Calculated properties

Crystal, System, Theory, Remark, Solution energy (against bulk Ir) [eV], Solution energy (against a free Ir atom) [eV]
an extra Ir atom in amorphous Si3N4, "charge +1, Fermi level at mid-gap, mean over cells' lowest sites", r2SCAN, not checked against measurements; a learned potential made the glass; the guest binds to a flaw of the glass in some cells, 2.87, -4.23